Q: What does r2SCAN meta-GGA give for tetragonal Zn2AuPd in P4/mmm, tetragonal?
A: The elastic constant (C11) is 150 GPa, the elastic constant (C12) is 148 GPa, the elastic constant (C13) is 143 GPa, the elastic constant (C33) is 154 GPa, the elastic constant (C44) is 62.9 GPa and the elastic constant (C66) is 71.4 GPa.

Task: estimate the r2SCAN meta-GGA result for Er2Ni2In in Cmmm.
Answer: elastic constant (C44) 46.5 GPa, elastic constant (C55) 54.3 GPa and elastic constant (C66) 61.8 GPa

Task: estimate the r2SCAN+U result for Na2CrF4 in P21/c.
Answer: elastic constant (C46) 7.1 GPa

Task: estimate the r2SCAN meta-GGA result for Sc3SbO7 in Cmcm.
Answer: elastic constant (C44) 90.2 GPa, elastic constant (C55) 133 GPa and elastic constant (C66) 92.3 GPa

Task: estimate the r2SCAN meta-GGA result for Sr6Ta2O11 in P1.
Answer: elastic constant (C11) 154 GPa, elastic constant (C12) 67.3 GPa, elastic constant (C13) 62.7 GPa, elastic constant (C22) 162 GPa, elastic constant (C23) 63.3 GPa and elastic constant (C33) 204 GPa

Q: What does r2SCAN meta-GGA give for MgP2O6 in C2/c?
A: The elastic constant (C11) is 162 GPa, the elastic constant (C12) is 53.2 GPa, the elastic constant (C13) is 39.5 GPa, the elastic constant (C22) is 138 GPa, the elastic constant (C23) is 45.2 GPa and the elastic constant (C33) is 223 GPa.

Task: estimate the r2SCAN meta-GGA result for monoclinic Nd5As4O12Cl3 in P2/c, monoclinic.
Answer: elastic constant (C44) 38.5 GPa, elastic constant (C55) 32.7 GPa, elastic constant (C66) 47.4 GPa, elastic constant (C15) -18.6 GPa, elastic constant (C25) -8.8 GPa and elastic constant (C35) -17.5 GPa

Q: What does r2SCAN+U give for orthorhombic VIn3F6 in Pnnm, orthorhombic?
A: The elastic constant (C11) is 28.8 GPa, the elastic constant (C12) is 22.1 GPa, the elastic constant (C13) is 15.1 GPa, the elastic constant (C22) is 48.7 GPa, the elastic constant (C23) is 22.1 GPa and the elastic constant (C33) is 48.9 GPa.

Q: What does r2SCAN meta-GGA give for trigonal Zn2SrBaSi2 in P-3m1, trigonal?
A: The elastic constant (C11) is 117 GPa, the elastic constant (C12) is 18.7 GPa, the elastic constant (C13) is 29.7 GPa, the elastic constant (C33) is 78.6 GPa, the elastic constant (C44) is 35.8 GPa and the elastic constant (C14) is 2.9 GPa.

Q: What does r2SCAN+rVV10 give for triclinic In3AgSe5 in P1, triclinic?
A: The elastic constant (C45) is 0.8 GPa, the elastic constant (C46) is -0.4 GPa and the elastic constant (C56) is 2.0 GPa.

Q: What does r2SCAN meta-GGA give for orthorhombic Pt4PdW in Pmmm, orthorhombic?
A: The elastic constant (C44) is 127 GPa, the elastic constant (C55) is 61.0 GPa and the elastic constant (C66) is 129 GPa.

Task: estimate the r2SCAN+rVV10 result for triclinic C13H13AgN2O2S in P-1, triclinic.
Answer: elastic constant (C45) -0.2 GPa, elastic constant (C46) -0.9 GPa and elastic constant (C56) 3.8 GPa